{"formula": "CH3C(CH2)C(CH3)CHO/Ru(10-15)", "xc": "optB88-vdW//rev-vdW-DF2", "remark": "the same calculation in rev-vdW-DF2 missed its lab check", "E_f [CH4(g)/H2O(g)/H2(g) reference] [eV]": 2.94}